Calculated properties

Task: estimate the HSE06 result for tetragonal Ag₂Ni₅ (I4/mmm, tetragonal) (remark: doubtful: the cell isn't fully relaxed).
Answer: magnetic moment per atom 0.62 μB/atom

Q: What does HSE06 give for Cs2PbMnBr6 (P-3m1)?
A: The computed E_gap is 4.48 eV.

Task: estimate the AM05 result for Zr2PdSi2 (Immm).
Answer: average volume per atom 16.6 Å³/atom

Q: What does PET-MAD-S 1.6 (machine-learned potential) give for tetragonal CaTiPt₂Sn (I4̄m2, tetragonal) (same cell size and shape as CaTiPt₂Al) (remark: without LO-TO splitting)?
A: The highest-frequency Γ mode without LO–TO splitting is 273 cm^-1.

Task: estimate the PET-OMat-S (machine-learned potential) result for WRuCoNi (Pmmm) (+2% biaxial strain in the (001) plane).
Answer: ΔE vs. the undeformed cell 12.89 meV atom⁻¹ and avg. in-plane stress (+ = tension) 7.818 GPa

Task: estimate the PBEsol result for LaYMn2Fe2P4 (C222).
Answer: Debye temperature (elastic) 525.2 K

Task: estimate the LDA+SOC result for NbSnS2Se2 (P-6m2) (at 2 GPa).
Answer: average DOS within approximately ±0.2 eV of the Fermi level 0.549 states/eV per atom

Task: estimate the r2SCANh result for tetragonal Cu₃Sc₃SiSe₈ (P4̄, tetragonal) ((001) plane strained biaxially by -3.6%, remaining dimensions unchanged).
Answer: computed smallest valence-to-conduction band gap at the same k-point 2.420 eV

Task: estimate the LDA result for orthorhombic SnGeSi₄ (Imm2, orthorhombic) (at a pressure of 2 GPa).
Answer: average volume per atom 21.7 Å³/atom

Q: What does PBEsol give for tetragonal RbCs₂NbO₄ (I4̄2m, tetragonal)?
A: The static dielectric constant ε0 is 6.8.

Task: estimate the r2SCAN result for orthorhombic CsAuCdSe₂ (Cmme, orthorhombic) (+0.75% (001) biaxial strain).
Answer: static dielectric constant ε0 10.5

Q: What does HISS+SOC give for In3SbTe2 (Immm) (at 1.5 GPa)?
A: The average volume per atom is 28.1 Å³/atom.

Q: What does HISS give for tetragonal YMn₂Ge₂ (I4/mmm, tetragonal)?
A: The magnetic moment per atom is 1.62 μB/atom.

Task: estimate the r2SCAN result for rhombohedral SnHg₃ZnS₅ (R3m, rhombohedral) (remark: without LO-TO splitting).
Answer: highest-frequency Γ mode without LO–TO splitting 311 cm^-1

Task: estimate the r2SCAN+D3(BJ) result for tetragonal HfZr₂Cu (P4/mmm, tetragonal) (same cell size and shape as HfZr₂Ag).
Answer: average DOS within approximately ±0.2 eV of the Fermi level 0.762 states/eV per atom and mean Fermi speed 2.621 10⁵ m/s

Q: What does r2SCAN give for rhombohedral HgGa₄P₄S (R3m, rhombohedral)?
A: The average volume per atom is 21.2 Å³/atom.

Q: What does HSE12 give for rhombohedral Pd₂CuSn₄ (R3̄m, rhombohedral)?
A: The average volume per atom is 20.7 Å³/atom.

Task: estimate the optPBE-vdW result for tetragonal TiTa₂W₃ (P4/mmm, tetragonal).
Answer: lowest Γ-point phonon frequency excluding acoustic modes (imaginary reported as negative) 61.51 cm^-1

Task: estimate the GAM result for tetragonal NiPtAl₂ (P4/mmm, tetragonal) (ε_[001] = +1.6%, uniaxial).
Answer: lowest Γ-point phonon frequency excluding acoustic modes (imaginary reported as negative) 131.4 cm^-1

Q: What does rSCAN give for Y4ZnAl3 (P4/mmm) (remark: doubtful: it includes the strain energy of another functional's geometry)?
A: The formation energy is -0.47 eV per atom.

Task: estimate the r2SCAN result for bridgmanite (MgSiO₃).
Answer: lowest Γ-point phonon frequency excluding acoustic modes (imaginary reported as negative) 180.5 cm^-1

Q: What does PET-OMAD-S (machine-learned potential) give for Sr2AuP (R3m) (remark: without LO-TO splitting)?
A: The highest-frequency Γ mode without LO–TO splitting is 218 cm^-1.

Task: estimate the PBEsol result for monoclinic Li₃PSe₃S (Cm, monoclinic).
Answer: conduction-band effective mass 1.20 mₑ

Task: estimate the B1WC result for monoclinic SnClBr₃ (Cc, monoclinic).
Answer: computed E_gap 2.71 eV

Q: What does r2SCAN+SOC give for trigonal ordered PbGe₀.₅Sn₀.₅ (P3m1, trigonal)?
A: The formation energy is 0.20 eV per atom.

Q: What does r2SCAN+D3(BJ) give for monoclinic ZrSn₂S₄Se₂ (Cm, monoclinic) (-0.75% (010) biaxial strain)?
A: The largest Se–ligand distance in the first coordination shell is 2.793 Å and the out-of-plane strain normal to (010) is 0.246 %.

Q: What does r2SCAN+D3(BJ)-ATM+SOC give for tetragonal ScPd₂Ag (P4/mmm, tetragonal)?
A: The computed E_gap is 0.00 eV.

Task: estimate the r2SCAN result for tetragonal B₅N₄P (I4̄, tetragonal) (remark: doubtful).
Answer: conduction-band effective mass 0.36 mₑ

Task: estimate the HLE17 result for trigonal TiAs₂O₆F₂ (P3̄m1, trigonal) (remark: doubtful).
Answer: conduction-band effective mass 1.23 mₑ

Task: estimate the PBEsol result for tetragonal ZrTiAg (P4/mmm, tetragonal) (remark: without LO-TO splitting).
Answer: highest-frequency Γ mode without LO–TO splitting 254 cm^-1

Task: estimate the HSE06 result for triclinic Cu₂ZnGeTe₂Se₂ (P1, triclinic).
Answer: computed E_gap 0.99 eV

Q: What does PBEsol give for Sr6STeSe4 (C2/m)?
A: The average volume per atom is 30.2 Å³/atom.